First-principles data

the reaction MoO2(acac)2* → MoO2(CH3C(O)CC(CH3)O)(acac)* + H* on Mo(110), acac: acetylacetonate / RPBE//rev-vdW-DF2 (remark: this method puts whole depositions too far uphill; close to its periodic image, so may depend on the cell's size) / ΔEr (each adsorbed species calculated separately) 0.07 eV
amorphous SiO₂ with a surface Si-CH₃ density of 4.1 nm⁻², etch step (*O)3Si(CH3) + HCl(g) → (*O)3SiCl + CH4(g) (HCl replacing CH3), Si site with initial Si-O bond lengths of 1.62, 1.64 and 1.67 Å and Si-C of 1.85 Å, cleavage of the 1.85 Å bond, 1.45 nm² surface cell / r2SCAN+rVV10 (remark: not checked against measurements; may include the release of crowding strain; one patch of a glass that a learned potential made; one site of one small amorphous model) / reaction energy from separated reactants to separated products -1.05 eV / ΔE_rxn from isolated reactants to adsorbed products (before desorption) -1.26 eV / desorption energy of the gas-phase product 0.20 eV
clean (0001) facet of Ru, reaction [C4H9S]* + AlCl3 → Cl* + [C4H9S]AlCl2 at a full inhibitor layer of butanethiol (bound by BuSH → C4H9S* + ½ H2; 5.7 per nm²), surface cell area 1.57 nm² / r2SCAN+rVV10 (remark: not checked against measurements) / reaction energy from the separated reactants to the adsorbed products 0.48 eV
cyclo[CCHCHCHCH]_ad → CHCHCHCHC_ad on the (111) surface of Ir / optB88-vdW//rev-vdW-DF2 (remark: not checked against measurements) / ΔEr (each adsorbed species calculated separately) -0.73 eV
H atom transfer from adsorbed CH₃CH to the Al-terminated Al₃Ta(110) surface, leaving CH₃C* / r2SCAN+rVV10//rev-vdW-DF2 (remark: not checked against measurements) / ΔEr (each adsorbed species calculated separately) 0.62 eV
surface reaction CH₂OH_ads → CHOH_ads + H_ads on IrAl(110), Al/Ir termination / RPBE//rev-vdW-DF2 (remark: not checked against measurements) / ΔEr (each adsorbed species calculated separately) -0.37 eV
H atom transfer from adsorbed SiH₃CH₂CHCH₂ to the Si-terminated NiSi₂(111) surface, leaving SiH₂CH₂CHCH₂* / optB88-vdW//rev-vdW-DF2 (remark: not checked against measurements) / ΔEr (each adsorbed species calculated separately) -0.64 eV
reaction Al(Me-amd)(CH3)* → Al(Me-amd)* + CH3* on Rh(111), Me-amd: N,N'-dimethylacetamidinate / rev-vdW-DF2 (remark: this method puts whole depositions too far uphill) / ΔEr (each adsorbed species calculated separately) 0.37 eV
the reaction CH2C* → CHC* + H* on Si-terminated C49-TiSi2(021) (axes a < c < b) / RPBE//rev-vdW-DF2 (remark: not checked against measurements) / ΔEr (each adsorbed species calculated separately) 0.21 eV
decomposition of adsorbed SiH₂OC(CH₃)(CHC(CH₃)(O)) to adsorbed SiHOC(CH₃)(CHC(CH₃)(O)) and an adsorbed hydrogen atom on the silicon-terminated (011) surface of PtSi (indexed with b < a < c) / rev-vdW-DF2 (remark: not checked against measurements) / ΔEr (each adsorbed species calculated separately) -0.55 eV
clean (110) facet of W, reaction SiH2I2 → SiH2I* + I* at a full inhibitor layer of butanethiol (bound by BuSH → C4H9* + S* + ½ H2; 2.7 per nm²), less one molecule per cell,, surface cell area 1.48 nm² / optB88-vdW//r2SCAN+rVV10 (remark: not checked against measurements) / reaction energy from the separated reactants to the adsorbed products -2.80 eV
reaction Ti(N(CH3)2)3(NH2)(Cp)* → Ti(N(CH3)2)2(NH2)(Cp)* + N(CH3)2* on N/Ti-terminated TiN(100) / r2SCAN+rVV10//rev-vdW-DF2 (remark: this method puts whole depositions too far uphill) / ΔEr (each adsorbed species calculated separately) -1.32 eV
the reaction SiCH3* + H* → CH4* + Si* on Si-terminated MnP-type RhSi(011) (axes b < a < c) / rev-vdW-DF2 (remark: not checked against measurements) / ΔEr (each adsorbed species calculated separately) 0.10 eV
the reaction Al(N(CH3)2)2Br* → Al(N(CH3)2)2* + Br* on Al-terminated Al3Ti(110) / RPBE//rev-vdW-DF2 (remark: this method puts whole depositions too far uphill) / ΔEr (each adsorbed species calculated separately) 0.04 eV
amorphous Al2O3 with 7.2 OH per nm², reaction O-H* + MoOCl4 → O-MoOCl3* + HCl at a full inhibitor layer of ethanol (bound by EtOH + OH* → C2H5O* + H2O; 5.4 per nm²), 1.11 nm² cell / optB88-vdW//r2SCAN+rVV10 (remark: not checked against measurements; one patch of a glass that a learned potential made; the slab has a lower form) / reaction energy from the separated reactants to the adsorbed products -0.82 eV
F-doped silicon oxide (SiOF) with 7 at.% F (amorphous Si₃₆F₈O₆₈ model), reaction Si-O + HF → Si-F + H-O of one molecule with one Si-O bond, minimum encountered when sampling such bonds / r2SCAN on r2SCAN+rVV10 geometries (remark: the same calculation in r2SCAN+rVV10 missed its lab check on reaction energies; the glass is a bond-switching model) / energy of reaction from the separated gas molecule and glass, negative when energetically favored -0.57 eV
otherwise adsorbate-free Si₀.₅Ge₀.₅(001) 2×1 surface, epitaxially strained to Si (−2.0%), reaction CH2* → CH* + H* (decomposition of an adsorbed fragment; the group's H moves to a surface Si atom that is two bonds from its site) bridging the two atoms of one dimer (Si and Si), 2.36 nm² supercell / RPBE//r2SCAN+rVV10 (remark: not checked against measurements; one random arrangement of the alloy) / reaction energy, E(products) − E(reactants) 0.48 eV / ΔE to the best-site product found 0.28 eV
dissociation of adsorbed Al(CH₃CH(CH₂)CH₃)Cl₂ into adsorbed AlCl₂ and adsorbed CH₃CH(CH₂)CH₃ on Al/Rh-terminated RhAl(110) / RPBE//rev-vdW-DF2 (remark: this method puts whole depositions too far uphill) / ΔEr (each adsorbed species calculated separately) 0.00 eV
amorphous Si3N4 with 4.3 NH2 and 4.3 NH per nm², reaction N-H* + Ru(C6H6)(chd) → N-Ru(C6H6)(chd·H)* (Ru(C6H6)(chd) = (benzene)(1,3-cyclohexadiene)ruthenium) at a full inhibitor layer of acetylacetone (enol) (bound by Hacac + NH2* → C5H7O2* + NH3; 3.4 per nm²), less one molecule per cell,, 1.16 nm² cell / optB88-vdW//r2SCAN+rVV10 (remark: not checked against measurements; a spectator ligand has slipped on or left its metal; its edge-sharing tetrahedra may be unusually reactive; one patch of a glass that a learned potential made; the slab has a lower form) / reaction energy from the separated reactants to the adsorbed products 0.92 eV
Br₂(a) → 2 Br(a) on MoSi₂(112) (tetragonal, Si termination) / r2SCAN+rVV10//rev-vdW-DF2 (remark: not checked against measurements) / ΔEr (each adsorbed species calculated separately) -2.83 eV
the reaction CHOH* → CH* + OH* on Si-terminated Mo3Si(110) / rev-vdW-DF2 (remark: not checked against measurements) / ΔEr (each adsorbed species calculated separately) -0.97 eV
bare (001) surface of monoclinic HfO₂, etch step *OH + *OH → *O + H2O(g) (H2O forming from OH and a neighbouring OH; once the site has reacted with 2 HBr), 1.06 nm² supercell / RPBE//r2SCAN+rVV10 (remark: not checked against measurements; the initial surface may have a lower form; the surface is metastable, as it has a lower form) / overall reaction energy to the desorbed products 1.06 eV
the reaction Ta(CH3O)2(NH3)* → Ta(CH3O)(NH3)* + CH3O* on N-terminated ε-TaN(10-11) / r2SCAN+rVV10//rev-vdW-DF2 (remark: this method puts whole depositions too far uphill) / ΔEr (each adsorbed species calculated separately) -0.19 eV